First-principles data

When ordered Mg₀.₅Hg₀.₅S (P-4m2) is calculated with PBEsol, the lowest Γ-point phonon frequency excluding acoustic modes (imaginary reported as negative) is 51.14 1/cm.
We ran LDA on Ba₂Cl₃F (Pn-3m) and found that its E_f is -3.0 eV/atom.